Simulation summary

With HSE06, we obtain for a slab model of the (001) surface of CrRh2 (thickness ~11 Å, W replacing the outermost Cr atoms) a theoretical band gap of 0.00 eV.
Calculations on LaYSeS in R3m with rVV10 yield a density of states within about 0.2 eV of the Fermi level of 0.463 states/eV per atom and a mean Fermi velocity of 4.636 10⁵ m/s.
Calculations on the (100) RbO4Br surface in No. 62 (slab thickness = 9.4 Å) with r2SCAN yield a surface energy of 0.21 J/m2.
Calculations on a substitutional Mn impurity at the Co site (site 1 of 7) in Ru5Co7 in No. 156 (doped with 14.3% manganese) with PBEsol yield a density of states within about 0.4 eV of the Fermi level of 1.149 states/eV per atom, a spin polarisation near the Fermi level of -9.10 %, a net spin moment of the cell of 7.165 μB and a largest spin moment on one atom of 1.690 μB.
Calculations on the (001) NpSi surface in No. 63 (slab thickness = 17.0 Å) with HSE06 yield a theoretical band gap of 0.00 eV.
Calculations on a slab model of the (10-10) surface of Au5Ag (thickness ≈ 9 Å, indexed as {11-20} in the underlying hexagonal cell, Cu substituted for the outermost Au) with optPBE-vdW yield a work function of 4.68 eV.
Calculations on the (110) Ti3AuAl2 surface in No. 123 (slab thickness = 4.0 Å) with HSE06 yield a density of states within about 0.2 eV of the Fermi level of 0.942 states/eV per atom.
Calculations on the (110) MgYPt2 surface in No. 123 (slab thickness = 9.8 Å) with PET-MAD-S 1.6 (machine-learned potential) yield a surface energy of 1.06 J/m2.
Calculations on a substitutional Mn impurity at the Rh site in ScRhCuAl in No. 216 (1 in every 8 substituted) with AM05 yield a density of states within about 0.4 eV of the Fermi level of 0.619 states/eV per atom, a spin polarisation near the Fermi level of -9.88 %, a net spin moment of the cell of 3.323 μB and a largest spin moment on one atom of 2.917 μB.
With HISS, we obtain for a substitutional Se impurity at the O site in tetragonal spinel CuRh2O4 (1 in every 16 substituted) a net spin moment of the cell of 4 μB and a largest spin moment on one atom of 0.812 μB.
With r2SCAN, we obtain for a neutral Ti-site vacancy in Ba2TiFeO6 in No. 225 (periodic cell with 40 atoms) a density of states within about 0.4 eV of the Fermi level of 0.422 states/eV per atom, a spin polarisation near the Fermi level of -4.13 %, a net spin moment of the cell of 12.27 μB and a largest spin moment on one atom of 2.583 μB.
Calculations on a two-dimensional crystal of MoSeTe in No. 186 (1L nanosheet) with LDA (remark: doubtful) yield an electron effective mass of 0.64 m_e.